First-principles data

With DFT-PBEsol, we obtain for AlCu2Mo in F-43m a density of states within about 0.2 eV of the Fermi level of 0.915 states/eV per atom, a mean Fermi velocity of 2.581 10⁵ m/s, a spin polarisation near the Fermi level of 14.80 % and a largest spin moment on one atom of 0.829 μB.
Calculations on a nanosheet of NbTaPdS6 (in-plane εxx = εyy = +1%) with PW91 yield a density of states within about 0.2 eV of the Fermi level of 0.144 states/eV per atom, an energy relative to the unstrained cell of 2.277 meV/atom and a mean in-plane stress, positive in tension of 1.054 N/m.
With DFT-PBEsol, we obtain for NiPdGeSi in Pmn2_1 (+1.6% biaxial (001) strain at constant perpendicular cell length) a density of states within about 0.2 eV of the Fermi level of 0.267 states/eV per atom, an energy relative to the unstrained cell of 7.624 meV/atom and a mean in-plane stress, positive in tension of 5.406 GPa.
Calculations on Mo2N in I41/amd (+1.5% uniaxial strain along [100]) with DFT-PBEsol yield a density of states within about 0.2 eV of the Fermi level of 0.666 states/eV per atom, an energy relative to the unstrained cell of 3.679 meV/atom and a uniaxial stress, positive in tension of 7.240 GPa.
With DFT-PBEsol, we obtain for Co3Ti3GeSi2 in P-6 (uniaxial strain ε = +1.2% along [1-100]) a density of states within about 0.2 eV of the Fermi level of 0.788 states/eV per atom.
With DFT-PBE, we obtain for CuPt in P4/mmm (at 4.5 GPa) (remark: doubtful) a density of states within about 0.2 eV of the Fermi level of 0.879 states/eV per atom.
With DFT (LDA), we obtain for CrZrCN in R3m (-0.5% biaxial strain in the (0001) plane) (remark: not the ground state) a density of states within about 0.2 eV of the Fermi level of 0.654 states/eV per atom, a mean Fermi velocity of 2.729 10⁵ m/s, a spin polarisation near the Fermi level of 51.01 % and a largest spin moment on one atom of 1.918 μB.
With DFT-PBEsol, we obtain for TiTa2C3 in P-3m1 a density of states within about 0.2 eV of the Fermi level of 0.311 states/eV per atom.
Calculations on NiAs-type chromium antimonide (under 10 GPa pressure) with DFT (LDA) yield a density of states within about 0.2 eV of the Fermi level of 0.738 states/eV per atom, a spin polarisation near the Fermi level of 23.30 % and a largest spin moment on one atom of 2.061 μB. Experiment gives CrSb (hexagonal, P63/mmc) at ambient pressure an ordered moment of 2.7 μB (for Cr, neutron diffraction).
With DFT-PBE, we obtain for RuNi2Si6 in P-3m1 a density of states within about 0.2 eV of the Fermi level of 0.263 states/eV per atom.
With DFT (LDA), we obtain for CuGaS2 in P3m1 (-4.5% biaxial strain in the (0001) plane, other dimensions held) a density of states within about 0.2 eV of the Fermi level of 0.099 states/eV per atom.
Calculations on bcc titanium with revPBE yield a density of states within about 0.2 eV of the Fermi level of 2.455 states/eV per atom, a mean Fermi velocity of 2.783 10⁵ m/s and a largest spin moment on one atom of 0.000 μB.
With DFT-PBEsol, we obtain for δ-AuSn in P63/mmc (+3% shear strain between [0001] and [11-20]) a density of states within about 0.2 eV of the Fermi level of 0.323 states/eV per atom, a mean Fermi velocity of 11.28 10⁵ m/s, an energy relative to the unstrained cell of 1.676 meV/atom and a shear stress of 0.834 GPa.
Calculations on Cu2CdSnO4 in I4mm (at 15 GPa) with r2SCAN+D3(BJ) yield a density of states within about 0.2 eV of the Fermi level of 0.376 states/eV per atom.
With RPBE+SOC, we obtain for a nanosheet of PtTaS4 (in-plane εxx = εyy = +1.5%) a density of states within about 0.2 eV of the Fermi level of 0.569 states/eV per atom.
Calculations on PtCoNi2Si2 in P3m1 (on the lattice of PtPdNi2Si2) with DFT (LDA) yield a density of states within about 0.2 eV of the Fermi level of 0.477 states/eV per atom.
Calculations on CrCo2Si in Fm-3m with WC yield a density of states within about 0.2 eV of the Fermi level of 0.512 states/eV per atom, a mean Fermi velocity of 2.038 10⁵ m/s, a spin polarisation near the Fermi level of 97.30 % and a largest spin moment on one atom of 1.939 μB.
With DFT-PBEsol, we obtain for AlTlTiAs2 in P-4m2 a density of states within about 0.2 eV of the Fermi level of 0.713 states/eV per atom.
With DFT-PBEsol, we obtain for BaYCu2O5 in P4/mmm (-2.25% biaxial strain in the (001) plane) a density of states within about 0.2 eV of the Fermi level of 0.473 states/eV per atom.
Calculations on WNbCN in Pmm2 (-4.5% biaxial (010) strain at constant perpendicular cell length) with DFT-r2SCAN yield a density of states within about 0.2 eV of the Fermi level of 0.100 states/eV per atom, an energy relative to the unstrained cell of 139.7 meV/atom and a mean in-plane stress, positive in tension of -51.21 GPa.
Calculations on CSi5 in I-4m2 (+0.75% shear deformation between [100] and [001]) with DFT-r2SCAN yield a density of states within about 0.2 eV of the Fermi level of 0.039 states/eV per atom.
Calculations on GaCo3Mn3Ge in P4mm with PW91 yield a density of states within about 0.2 eV of the Fermi level of 0.825 states/eV per atom, a spin polarisation near the Fermi level of 6.98 % and a largest spin moment on one atom of 2.180 μB.
With DFT (LDA), we obtain for Ru2Ni in P-3m1 a density of states within about 0.2 eV of the Fermi level of 1.358 states/eV per atom, a Drude plasma energy (mean over directions) of 7.663 eV, a Drude plasma energy (in the basal plane) of 8.248 eV, a Drude plasma energy (along c) of 6.333 eV, a resistivity times mean free path, ρλ (mean over directions) of 4.227 10⁻¹⁶ Ω m² and a resistivity times mean free path, ρλ (in the basal plane) of 3.778 10⁻¹⁶ Ω m².
With DFT-PBEsol, we obtain for GaB2N2As in P3m1 (under 5 GPa pressure) a density of states within about 0.2 eV of the Fermi level of 0.060 states/eV per atom.